Simulation summary

We ran DFT-r2SCAN on WC-type vanadium nitride and found that its formation energy per atom is -1.4 eV/atom. In experiments on VN (Fm-3m), the formation enthalpy is -217.2 kJ/mol (298 K).
We ran DFT-PBE on orthorhombic Ti2NiSi6 (C222) (non-spin-polarized) and found that its formation energy per atom is -0.4 eV/atom.